RPBE//rev-vdW-DF2 run on SiFI₂ bound to the silicon-terminated (10-11) face of hexagonal-phase MoSi₂ (remark: the same calculation in rev-vdW-DF2 missed its lab check; an adsorbate has partly split) finished: formation energy relative to HF(g), SiH₄(g), HI(g) and H₂(g) = -2.41 eV
optB88-vdW//rev-vdW-DF2 run on MoO₂Br₂ on the (110) surface of molybdenum precovered with 5.3 hydrogen atoms per nm², 1.12 nm² surface supercell (remark: the same calculation in rev-vdW-DF2 missed its lab check on clean surfaces; it may split as it lands) finished: surface binding energy of the adsorbate, E_b (negative if bound) = -5.26 eV, change in adsorption energy relative to the clean surface (positive = weaker binding) = 0.11 eV
HSE06 on r²SCAN geometries run on reduced-density amorphous InGaZnO₄ (ρ = 5.24 g cm⁻³), O atom (bonded to 1 In and 2 Ga at 1.86 to 2.24 Å), defect-free quenched configuration #2 (remark: such values missed their lab check; a learned potential made the glass) finished: ¹⁷O quadrupole coupling constant (C_Q) = 4.19 MHz
PBEsol ΔSCF on r²SCAN geometries run on diamond cubic silicon, indium on a lattice site adjacent to tellurium on a lattice site, charge +1, atom: In with 3 Si at 2.49 Å and 1 Te at 2.85 Å, part of the defect (remark: such values missed their lab check, which had only other elements; one k-point can split like atoms by about 0.3 eV) finished: In 3d core-level binding energy shift relative to substitutional In on the Si site in charge state -1 = 1.06 eV
PBEsol (partly with r²SCAN force constants) + T-matrix run on zinc blende indium phosphide, germanium at the indium position, charge state +1 (remark: not checked against measurements; the defect's scattering is probably a little low; a weak resonance can come from the cell's size) finished: ν_res for phonon scattering = 2.8 THz
r²SCAN run on sapphire (alumina), carbon at the aluminum position adjacent to an interstitial hydrogen atom, charge 0, atom: Al with 6 O at 1.77 to 2.23 Å, 2.7 Å from the defect finished: QTAIM atomic charge of Al in the ground state = 2.51 e, change in Al Bader charge relative to the perfect crystal = 0.00 e
binary-encounter-Bethe (BEB) theory on Hartree-Fock orbitals with an ωB97M-V threshold run on gaseous RhMe(CO)3, name: tricarbonyl(methyl)rhodium (remark: not checked against measurements; Hartree-Fock's electronic state may differ from DFT's) finished: maximum of the total ionization cross section σ_ion(E) for electron collisions = 15.8 Å², electron energy at the ionization cross section maximum = 88 eV
scalar-relativistic r²SCAN run on an isolated pair of neutral Mg and Pd atoms, lowest electronic state found, head-on collision, by centre-of-mass energy (remark: not checked against measurements) finished: r_min(E = 1 eV) = 1.750 Å, r_min(E = 3 eV) = 1.646 Å, r_min(E = 10 eV) = 1.456 Å, r_min(E = 30 eV) = 1.239 Å, r_min(E = 100 eV) = 0.984 Å, r_min(E = 300 eV) = 0.740 Å
r²SCAN run on fcc Cu Σ3(111)[1-10] symmetrical tilt grain boundary with F solute, substitutional solute on the Cu sublattice at the boundary plane, 0.66 nm²/solute (remark: this method missed its lab check) finished: solute binding energy relative to a substitutional site in bulk Cu, negative if bound = 0.01 eV
PBEsol run on zirconium trialuminide (Al₃Zr) in Pm-3m, randomly placed Zr vacancies, 5.8 defects per 100 lattice sites, i.e. 23% of the Zr sublattice finished: minimum Zr–Zr nearest-neighbor distance = 3.96 Å, d_min(Zr–Al) = 2.80 Å, minimum Al–Al nearest-neighbor distance = 2.69 Å
HSE06 + Boltzmann transport with a constant relaxation time run on Ta₂PdSe₆ in C2/m, relaxed using the r2SCAN functional, b the shortest axis and a the longest (remark: the same calculation in r2SCAN missed its lab check on Hall coefficients for a constant mean free path; without dispersion, so weakly bound layers or chains may lie too far apart; the mean Hall coefficient's sign depends on the scattering that is assumed; so anisotropic that a polycrystal's value can lie far from the mean; numerically unsure, as it hardly conducts in one direction) finished: ordinary ⟨R_H⟩ (295 K, B → 0, orientation average) = -16.5 ×10⁻¹⁰ m³/C
optB88-vdW//rev-vdW-DF2 run on reaction Ru(acac)3(g) + 19/2 O3(g) → Ru(s) + 9 CO2(g) + 6 CO(g) + 21/2 H2O(g), acac: acetylacetonate (remark: this method missed its lab check, putting depositions too far uphill) finished: electronic contribution to the reaction energy = -64.71 eV, free energy of reaction, ΔG_r, at 200 °C and a partial pressure of 1 bar for each gas = -75.48 eV, free energy of reaction, ΔG_r, at 300 °C and a partial pressure of 1 bar for each gas = -77.68 eV, free energy of reaction, ΔG_r, at 400 °C and a partial pressure of 1 bar for each gas = -79.85 eV
PBE0-D3(BJ)//ωB97X-D3(BJ) run on exchange reaction MoOCl₃(g) + SiH(CH₃)₃(g) → MoH(O)Cl₂(g) + SiCl(CH₃)₃(g) (remark: not checked against measurements) finished: ΔH‡(298 K) relative to separated reactants on the doublet surface = 9.9 kJ mol⁻¹
HSE06 at r²SCAN's lattice run on monoclinic hafnium oxide in P2₁/c, tin at the hafnium position adjacent to an interstitial hydrogen atom, C1-symmetric defect with net charge -1 finished: interatomic distance d_H–Hf from the defect H, averaged over 2 adjacent Hf atoms = 2.052 Å
ωB97M-V//PBE0-D3(BJ) run on gaseous Co(SiH3)(CO)4 finished: ground-state multiplicity = 1
a mean-field microkinetic model on r²SCAN+rVV10//rev-vdW-DF2 (worse than guessing on published processes) run on thermal ALD, film: TaSi₂, starting surface: TaSi₂(10-12), Si-terminated, pulse sequence: TaI₅, SiHCl₃, H₂, doses: 10 Pa for 2 s then 100 Pa for 10 s then 100 Pa for 10 s, with 5 s purges (remark: this model missed its lab check; growth from the precursor alone may be false; saturation is unsure, as dense layers rebuild the surface; no growth of TaSi2; that may be false, as this functional puts deposition too far uphill) finished: net growth per cycle of silicon at a deposition temperature of 100 °C = 0.00 atoms/nm², net growth per cycle of tantalum at a deposition temperature of 100 °C = 0.00 atoms/nm²
HSE06 run on cubic indium oxide, nitrogen at the oxygen position, charge +3, spin 1, about C1 symmetry, nucleus: N with 1 O at 1.26 Å and 1 In at 2.32 Å, part of the defect and with the most spin finished: principal component of A(¹⁴N) with the smallest absolute value = -15.3 MHz, ¹⁴N principal hyperfine coupling constant (middle by magnitude) = 35.9 MHz, principal ¹⁴N hyperfine coupling constant of largest magnitude = 37.8 MHz, core polarisation term of the ¹⁴N isotropic HFCC = -33.3 MHz
HSE06-D3(BJ)//r²SCAN+rVV10 run on amorphous Si3N4 with 4.3 NH2 and 4.3 NH per nm², etch step (*N)2(*NH)Si(NH2) + HF(g) + HF(g) → (*N)2SiF(NH2)···*NH2 + HF(g) (HF adding across the Si-N back bond (to *NH), with a second HF as the proton's relay), at the Si that starts bonded to N at 1.71, N at 1.71, N at 1.81 and N at 1.85 Å, 1.16 nm² cell (remark: one patch of a glass that a learned potential made; one site of one small amorphous model; the surface is metastable, as it has a lower form) finished: calculated HOMO–LUMO gap of the thin slab before the step, including surface states = 4.34 eV, slab valence band maximum (VBM) including surface states, relative to vacuum, before reaction = -5.17 eV, pre-reaction lowest unoccupied energy level of the slab with respect to vacuum = -0.83 eV
r²SCAN ΔSCF on r²SCAN+rVV10 geometries run on AlN(0001), with three F for every four top Al atoms, Al atom (in AlCl2; bonded to 2 Cl, and to 2 F of the surface) of reacted AlCl3 (split into AlCl2 (on Al and F) and Cl (on Al)), coverage 1.00 per nm² (remark: its lab check passed, but had no case like this; the slab has an unscreened polarization field; the slab's own field lowers the top's lines by roughly 0.55 eV against the substrate's; its calibration, in a metal, may not carry over; other products may be lower) finished: BE(Al 2p3/2) relative to E_vac of the surface prior to adsorption (single-line experimental calibration) = 82.58 eV
HSE06-D3(BJ)//r²SCAN+rVV10 run on amorphous Si2N2O with 1.7 NH2, 3.4 OH and 3.4 NH per nm², reaction O-[C3H9Si]* + MoCl5 → O-MoCl4* + [C3H9Si]Cl at a full inhibitor layer of (dimethylamino)trimethylsilane (bound by SiMe3(NMe2) + H* → SiC3H9* + C2H7N; 2.5 per nm²), less one molecule per cell,, 1.18 nm² cell (remark: not checked against measurements; its edge-sharing tetrahedra may be unusually reactive; its electronic state is in doubt; one patch of a glass that a learned potential made; the slab has a lower form) finished: activation energy from the adsorbed state = 2.16 eV
rev-vdW-DF2 run on SiH₃SiHSiH₃(ads) on the mixed Ni–Si termination of NiSi(010) (unit cell edges b < a < c) (remark: the surface itself rearranges; a bond is so stretched that an adsorbate may be little more than its pieces; some starts fell apart, so it may be short-lived) finished: nearest-neighbour Si_ads–Ni_surf distance = 2.24 Å, d_min(Si_ads-Si_surf) = 2.34 Å, nearest-neighbour H_ads–Si_surf distance = 1.66 Å, nearest-neighbour H_ads–Ni_surf distance = 1.66 Å, d_max(Si-H) within the adsorbate = 1.66 Å
r²SCAN+rVV10 run on organosilicate glass (SiCOH) with one methyl group to each Si (modelled as Si22C22O33H66), reaction Si-CH3 + H2 → Si-H + CH4 of one molecule with one Si-CH3 bond, at one 1.86 Å bond picked for a low transition state, with the attacked Si bonded to 2 O and 2 C, and the leaving C to 3 H and 1 Si at angles of 110°, 111° and 112° to the bond (remark: this method missed its lab check on reaction energies; the glass is a bond-switching model) finished: energy change on reaction (starting from the free gas and the empty glass, by-product lost to the gas phase, negative if energetically favoured) = -0.03 eV
r²SCAN + a wind-force scattering model run on aluminum (Al) in Fm-3m, jump of one solute Ag atom into a neighboring Al vacancy, d = 2.83 Å, Δ(x, y, z) = (0, 0.5, 0.5) in fractional coordinates (remark: this method missed its lab check) finished: wind effective charge–resistivity product K for current along the hop direction (negative if the atom is pushed with the electrons) = -86 micro-ohm cm
r²SCAN run on interstitial H in amorphous In-Ga-Zn oxide (In:Ga:Zn = 2:2:1), charge +1, as a hydroxyl whose O is bonded to Zn at 1.99 Å, In at 2.15 Å, with the next O 1.7 Å from H (remark: a learned potential made the glass; this method's wavenumbers just missed their lab check) finished: harmonic vibrational frequency of the O-H stretch = 3273 cm^-1, d(O–H) = 0.986 Å, net Bader charge of H = 0.61 e